{"formula": "IrCuGaAl", "sg": "Cmme", "xc": "DFT-HSE06", "DOS near EF (about ±0.2 eV) [states/eV per atom]": 0.062}